First-principles data

Sb-substituted m-phase Hf0.5Zr0.5O2 (P21/c) with a Sb cation fraction of 12.5% and a compensating O-vacancy fraction of 3.12%, zero stress, one Hf14Zr14Sb4O62 special quasirandom structure (SQS) by DFT-LDA -> mean strain-clamped static permittivity, electronic plus ionic 20.8, minimum principal value of the static relative permittivity tensor at fixed strain 17.3, ε_2^S (static, ε_1^S ≤ ε_2^S ≤ ε_3^S, principal values) 21.2, largest principal static dielectric constant at fixed strain 24.0
a free-standing (100) film of 6 cation layers cut from polar orthorhombic (Pca21) ZrO2, polar axis c, with 4 H2O taken up on each face per 26 Å² cell by r²SCAN+rVV10 (remark: not checked against measurements; some molecules are loosely bound and turn easily; sensitive to the arrangement of H; the k-mesh can miss a band edge) -> depth of the bulk conduction band minimum below the higher of the two surface vacuum levels 2.89 eV, electron affinity (EA) based on the bulk conduction band edge, on the side where the vacuum level is lower 1.33 eV
fluorinated monoclinic HfO2(-111), with 18.3 F per nm², ligand transfer F* + SOCl2 → Cl* + SOFCl, which hands Cl to a top Hf atom (originally bonded to 5 F and 3 O), 1.31 nm² cell by rev-vdW-DF2//r²SCAN+rVV10 (remark: not checked against measurements; the starting site has a lower form; the surface is metastable, as it has a lower form) -> pre-reaction adsorption energy, negative for a bound state -0.48 eV
*BN(C(CH3)(NCH3))(CH3) dissociation to *Me-amd + *B on Ni(111), Me-amd: N,N'-dimethylacetamidinate by harmonic transition-state theory on rev-vdW-DF2 (remark: this method missed its lab check on barriers) -> log10(k_f/s⁻¹) at 200 °C -5.4, log10(k_f/s⁻¹) at 300 °C -2.2, log10(k_f/s⁻¹) at 400 °C 0.0, log10 of the reverse reaction rate per site in s⁻¹ at unit coverages and 300 °C 9.0
(OH + H)/Si(100)-(2×1) at one pair per dimer with all OH along the same edge of the row, reaction O-H* + InMe3 → O-InMe2* + CH4 (first ligand exchange), 1.18 nm² surface cell by transition-state theory on HSE06-D3(BJ)//r²SCAN+rVV10 (remark: r2SCAN+rVV10 missed its lab check on barriers) -> log_10 r for barrier crossing from the gas phase (r in s⁻¹ per unoccupied site, p = 1 Torr, T = 100 °C) 4.3, log_10 r for barrier crossing from the gas phase (r in s⁻¹ per unoccupied site, p = 1 Torr, T = 200 °C) 3.5, log_10 r for barrier crossing from the gas phase (r in s⁻¹ per unoccupied site, p = 1 Torr, T = 300 °C) 3.1, log_10 r for barrier crossing from the gas phase (r in s⁻¹ per unoccupied site, p = 1 Torr, T = 400 °C) 2.8, log10(k/s⁻¹) from the adsorbed state at 100 °C 6.2, log10(k/s⁻¹) from the adsorbed state at 200 °C 7.9
short-circuited TaC(111)/wz-GaN(0001)/TaC(111) heterostructure with each electrode terminated by its Ta plane, 8 cation planes thick, rock-salt TaC strained to fit the film, single domain, at the interface that the polarization points toward by r²SCAN+rVV10 (remark: not checked against measurements; an interface reacted; the film reconstructed here) -> 2D density of N(film)···Ta(electrode) close contacts 34.2 per nm², d_min(N_film–Ta_electrode) 2.14 Å, average N–Ta contact length (N in the film, Ta in the electrode) 2.14 Å, 2D density of Ga(film)···Ta(electrode) close contacts 11.4 per nm², d_min(Ga_film–Ta_electrode) 3.50 Å, average Ga–Ta contact length (Ga in the film, Ta in the electrode) 3.50 Å
gas-phase dissociative electron attachment e⁻ + c-C5HF7 → C5F7 (SMILES FC1=[C]C(F)(F)C(F)(F)C1(F)F) + H⁻, parent molecule: 1,3,3,4,4,5,5-heptafluorocyclopentene by r²SCAN-D4//ωB97X-D3(BJ) (remark: not checked against measurements) -> thermochemical threshold E_th(0 K) 4.19 eV
a-InGaZnO4 cooled at a rate of 270 × 10¹² K/s, O atom (bonded to 2 In and 2 Zn; 2.82 Å from the defect) at an O vacancy (charge +2; the missing O was bonded to 2 In and 1 Zn; nearest metals Zn at 2.0 Å, In at 2.0 Å, In at 2.6 Å, Ga at 3.1 Å and Ga at 3.2 Å) by HSE06 on r²SCAN geometries (remark: such values missed their lab check; a learned potential made the glass) -> ¹⁷O quadrupolar coupling constant C_Q 3.59 MHz